Computed values

amorphous SiO$_{2}$ with 4.1 × 10¹⁴ Si-CH$_{3}$ groups/cm², etch step (*O)3Si(CH3) + HF(g) + HF(g) → (*O)2SiF(CH3) + *OH + HF(g) (HF breaking the Si-O back bond, with a second HF as the proton's relay), at the Si that starts bonded to O at 1.61, O at 1.64, O at 1.66 and C at 1.84 Å, whose 1.66 Å bond breaks, 1.45 nm² cell by r2SCAN+rVV10 (remark: one patch of a glass that a learned potential made; one site of one small amorphous model) => vibrational zero-point correction to ΔE‡ with respect to the pre-reaction adsorption complex -0.04 eV, vibrational zero-point correction to the saddle-point energy relative to the infinitely separated reactants 0.10 eV, zero-point energy correction to the co-adsorption energy of the two reactant molecules 0.14 eV
hydroxylated monoclinic HfO2(-111), with 2.3 terminal OH and 2.3 bridging OH per nm², reaction O-H* + O-Hf(OMe)3* → (O)2Hf(OMe)2* + MeOH (later ligand exchange; following O-H* + Hf(OMe)4 → O-Hf(OMe)3* + MeOH; the grafted Hf is bonded to two O of the surface), 1.31 nm² cell by r2SCAN+rVV10 => ZPE correction to the barrier -0.07 eV, zero-point energy correction to the reaction energy to the separated products -0.05 eV
otherwise clean Si(001)-2×1, reaction SiCl2* → SiCl* + Cl* (decomposition of an adsorbed fragment; the group's Cl moves to a surface Si atom that is two bonds from its site) bridging the two atoms of one dimer (Si and Si), 2.36 nm² cell by r2SCAN+rVV10 => ZPE correction to the barrier -0.02 eV
clean Si(001)-(2×1), reaction SiH3Cl(g) → SiH2Cl* + H* (dissociative adsorption; SiH2Cl goes to the Ge atom and H to the Si atom) at the two atoms of one dimer (bare Si and bare Ge), 2.36 nm² cell by r2SCAN+rVV10 => ΔE$_{ZPE}$ of the intrinsic activation barrier (adsorbed state → TS) -0.03 eV, ZPE contribution to the saddle-point energy relative to the separated reactants 0.00 eV, change in zero-point energy on adsorption, before reaction 0.02 eV, ZPE(product) − ZPE(separated reactants) 0.04 eV
clean Mo(110), reaction NMe2* + H* → HNMe2 (ligand's removal by adsorbed hydrogen; following HNMe2 → NMe2* + H*), 1.12 nm² cell by r2SCAN+rVV10 => ZPE correction to the barrier -0.01 eV, zero-point energy correction to the reaction energy to the separated products 0.14 eV
Ge(001)-(2×1), bare except at the reaction site, reaction H* + Cl* → HCl(g) (recombinative desorption) at neighbouring atoms of two dimers in one row (Ge-H and Sn-Cl), 2.56 nm² cell by r2SCAN+rVV10 (remark: the saddle may be that of another motion) => ZPE correction to the barrier -0.02 eV
In$_{0.5}$Ga$_{0.5}$P(001) 2×2 surface under H coverage, reaction In(CH3)3(g) + H* → In(CH3)2* + CH4(g) (exchange with a surface group; the molecule's C atom bonds to the surface group's H atom, and the rest of the molecule stays on the surface) at a surface P atom, one H on each dimer, 1.28 nm² cell by r2SCAN+rVV10 (remark: one random arrangement of the alloy) => ΔE$_{ZPE}$ of the intrinsic activation barrier (adsorbed state → TS) -0.06 eV, ZPE contribution to the saddle-point energy relative to the separated reactants -0.03 eV, change in zero-point energy on adsorption, before reaction 0.03 eV, zero-point correction to ΔE$_{rxn}$, from the separated reactants to the separated products 0.07 eV
Ge(100)-(2×1), with one H on each dimer atom, reaction Ge-H* + HfCl4 → Ge-HfCl3* + HCl (ligand exchange on a hydrogen-ended surface), 1.28 nm² cell by r2SCAN+rVV10 => ΔE$_{ZPE}$ of the intrinsic activation barrier (adsorbed state → TS) -0.07 eV, ZPE contribution to the saddle-point energy relative to the separated reactants -0.06 eV, change in zero-point energy on adsorption, before reaction 0.01 eV, zero-point correction to ΔE$_{rxn}$, from the separated reactants to the separated products -0.03 eV